Computed values

| formula | symmetry | system | theory | remark | result | observed |
|---|---|---|---|---|---|---|
| Cu2InSeS2 | Cc | - | PET-OMAD-S (machine-learned potential) | - | frequency of the lowest Γ-point optical mode (negative values denote imaginary frequencies) 50.71 1/cm | - |
| CsRbCd2P2 | P-3m1, #164 | P-site C (CP), 1 of 8 replaced | SevenNet-l3i5+D3(BJ) (machine-learned potential) | - | substitution energy E_sub 4.05 eV | - |
| Ge3Se2Te | P21/m | - | PBEsol | - | minimum atomic pair distance r_min 2.671 Å | - |
| Ba3SnCl2 | - | (010) thin film, approximately 10 Å thick, indexed in the ordered unit cell, with Sr on the outermost Ba sites | r2SCAN | - | E_vac − E_F 2.48 eV | - |
| Na2LaSbTe2S2 | P2/m, #10 | - | HSEsol | - | bulk modulus K 35 GPa | - |
| W3Ag | Immm, #71 | (0 1 0) surface plane, film 4.4 angstroms in thickness | optB88-vdW | - | E_vac − E_F 4.64 eV | - |
| Li2AlGaSe4 | P-42m, #111 | - | PBEsol | - | ΔE_mix vs. P-4m2 LiGaSe2 and P-4m2 LiAlSe2 0.953 meV per atom | - |
| Ti3TaCoAl5 | P4mm, #99 | neutral Ta vacancy (VTa), 40-atom host supercell | optPBE-vdW | - | average DOS within approximately ±0.4 eV of the Fermi level 0.724 states/eV per atom; spin polarization near E_F 0.32 %; largest atomic spin magnetic moment 0.130 μ_B | - |
| HfZr7C4N | R3m, #160 | - | r2SCAN | - | calculated density 7.140 g/cm3; average nearest-neighbour interatomic distance 2.286 Å; a 6.627 Å; c 16.13 Å; mean bond length at the Hf site for 3-fold coordination 2.255 Å; mean bond length at the Zr site for 3-fold coordination 2.302 Å | - |
| TiNbW2N4 | Amm2, #38 | N-site F (FN) (next to 2 Nb, 1 Ti and 3 W), 1 of 12 replaced | HSE06 | doubtful: it includes the strain energy of another functional's geometry | substitution energy E_sub 2.32 eV | - |
| Mo2S3Se | R3m | As substituting for Se (site 1 of 2), 1 in 6 | LDA | doubtful: it includes the strain energy of another functional's geometry | substitution energy E_sub 1.40 eV | - |
| AlB2-type tantalum diboride | - | (10-11) surface plane, film 8.3 angstroms in thickness | r2SCAN | - | E_vac − E_F 4.35 eV | TaB2 (P6/mmm): work function 4.06 eV (extrapolated to 0 K from linear high-temperature dependence) |